* tetragonal NaLaGeO4 (P4/nmm, #129), on the lattice of NaLaHfO4: PET-OMat-S (machine-learned potential) lowest optical phonon frequency at Γ (imaginary shown as negative) -59.21 cm-1
* monoclinic ScInS3 (P21/m, #11): DD-RSH-CAM calculated smallest direct gap 3.476 eV
* monoclinic MnNiTe4 (P2/m, #10): rVV10 density of states within about 0.4 eV of the Fermi energy 0.647 states/eV per atom, spin polarization near EF -14.38 %, ω_max(Γ) of the simulation cell 221.2 cm-1, maximum atom-resolved spin moment 2.875 μB
* rhombohedral AgSn2 (R-3m, #166): WC calculated electronic band gap 0.00 eV
* trigonal Mg2Al2S2Se3 (P-3m1, #164): PBEsol+D3(BJ) electron band mass 0.36 m_e
* rhombohedral AuCNS (R3m, #160): DFT-PBEsol harmonic average of the effective mass of holes over crystal directions 0.527 m_e
* orthorhombic MoSSe (Pnma, #62), on the lattice of ZrSSe: DFT-r2SCAN density of states within about 0.4 eV of the Fermi energy 0.844 states/eV per atom
* tetragonal Al5P2AsN2 (I-4m2, #119), at 1.5 GPa: DFT-PBEsol calculated electronic band gap 1.04 eV
* tetragonal ordered HgSe0.4Te0.6 (I-4m2, #119), on the lattice of Cd5Se2Te3: DFT-r2SCAN avg. NN distance rNN 2.744 Å, average nearest-neighbor distance at the 4-coordinate Hg site 2.768 Å
* IrCuPt4 (I422): rSCAN density of states within about 0.2 eV of the Fermi energy 1.125 states/eV per atom
* tetragonal V4MoAl (P4/mmm, #123): DFT-HSE06 lowest optical phonon frequency at Γ (imaginary shown as negative) 80.16 cm-1
* tetragonal Sc3Pd2Au (P4/mmm, #123): DFT-HSE06 compression modulus 116 GPa
* monoclinic AgCuAl2S2Te2 (C2, #5): HISS calculated electronic band gap 2.33 eV
* Ti2Ni2Ga (Cmmm): DFT-r2SCAN lattice parameter a 3.836 Å, cell length b 12.40 Å, unit cell dimension c 2.912 Å, density 6.782 g/cm3, avg. NN distance rNN 2.441 Å
* cubic CuCd2 (Fm-3m, #225): DFT-r2SCAN atomic volume 20.0 Å³/atom
* rhombohedral InGaSSe2 (R3m, #160): r²SCAN+D3(BJ) calculated electronic band gap 1.00 eV